Calculated properties

- w-Al0.67Sc0.33N(0001) capacitor (Al(111) electrodes, shorted, V = 0), 8 cation planes thick, ordered alloy with zigzag chains of the rarer cation, fcc Al strained to fit the film, abrupt single-domain model, with 1/3 O added for each outermost cation at its top interface, at the top electrode: RPBE on r2SCAN+rVV10 geometries (remark: the same calculation in r2SCAN+rVV10 missed its lab check; an electrode reconstructed; includes any change in the interface's bonding) n-type SBH difference between polarization states (away from minus toward the electrode) 1.04 eV
- an isolated pair of neutral Kr and Pb atoms, lowest electronic state found, classical scattering by the repulsive part of the potential, by centre-of-mass energy: scalar-relativistic Hartree-Fock (remark: not checked against measurements) σm at 100 eV 5.71 Å², σm at 300 eV 3.55 Å², σm at 1000 eV 2.00 Å², σm at 3000 eV 1.09 Å²